First-principles data

1. BST50 in Fm-3m, cubic: r²SCAN (remark: doubtful: the cell and its end members may not have kept one structure) energy of mixing from SrTiO3 and BaTiO3 in the R-3c structure 7.813 meV/atom